Calculated properties

With HSE06, we obtain for Ru5Pt7 in Cm, no. 8 a density of states within about 0.4 eV of the Fermi level of 0.724 states/eV per atom.
With HISS, we obtain for a Ge-for-In substitution (4-fold site) in In5S8 in I-4m2, no. 119 (1 in every 10 substituted) a density of states within about 0.4 eV of the Fermi level of 0.516 states/eV per atom.
Calculations on a Cl-for-O substitution (site 6 of 8) in Hf2WTiO8 in Pm, no. 6 (1 in every 16 substituted) with BEEF-vdW (remark: doubtful) yield a density of states within about 0.4 eV of the Fermi level of 0.256 states/eV per atom, a spin polarisation near the Fermi level of 18.93 % and a net spin moment of the cell of 2.857 μB.
With r2SCAN, we obtain for a neutral Nb vacancy (site 1 of 2) in Nb6O in C2/m (28-atom cell) a density of states within about 0.4 eV of the Fermi level of 0.805 states/eV per atom.
Calculations on YRuSi in P4/nmm, no. 129 with HSE06 yield a density of states within about 0.4 eV of the Fermi level of 0.472 states/eV per atom.
Calculations on a neutral vacancy on the S sublattice (site 6 of 6) in Mo3VS6Se2 in Cm, no. 8 (supercell of 24 atoms) with HSE06+D3(BJ) yield a density of states within about 0.4 eV of the Fermi level of 0.087 states/eV per atom, a spin polarisation near the Fermi level of -23.19 %, a net spin moment of the cell of 1.983 μB and a largest spin moment on one atom of 1.135 μB.
Calculations on an Au-for-Ni substitution in Ru3IrNiAl5 in P4mm, no. 99 (1 in every 4 substituted) with PBEsol yield a density of states within about 0.4 eV of the Fermi level of 0.470 states/eV per atom.
With r2SCAN, we obtain for a neutral Si vacancy in Sc6PdSi2 in P31m (27-atom cell) a density of states within about 0.4 eV of the Fermi level of 1.167 states/eV per atom.
Calculations on a Ta-for-In substitution (6-fold site) in In3Se4 in R-3m, no. 166 (dopant: Ta, 16.7%) with rVV10 yield a density of states within about 0.4 eV of the Fermi level of 0.491 states/eV per atom.
Calculations on Sr2CuO2ClBr in I4mm, no. 107 with AM05+U yield a density of states within about 0.4 eV of the Fermi level of 0.128 states/eV per atom.
With HSE06, we obtain for a Si-for-Ti substitution in delta′-Ti2N (dopant: Si, 2.78%) a density of states within about 0.4 eV of the Fermi level of 0.312 states/eV per atom.
Calculations on Sr2CoAuN in P4/mmm with PBEsol yield a density of states within about 0.4 eV of the Fermi level of 0.437 states/eV per atom.
Calculations on Cr15Co in Pm-3m, no. 221 with optB88-vdW yield a density of states within about 0.4 eV of the Fermi level of 1.173 states/eV per atom, a spin polarisation near the Fermi level of 0.02 % and a largest spin moment on one atom of 1.355 μB.
Calculations on Zr6CoSn2 in P-62m, no. 189 with HSE06 yield a density of states within about 0.4 eV of the Fermi level of 0.754 states/eV per atom.
With r2SCAN, we obtain for SrLaAs2O8 in I-4, no. 82 a density of states within about 0.4 eV of the Fermi level of 0.760 states/eV per atom.
Calculations on L12 Pt3Ag in Pm-3m, no. 221 with mBEEF yield a density of states within about 0.4 eV of the Fermi level of 0.814 states/eV per atom.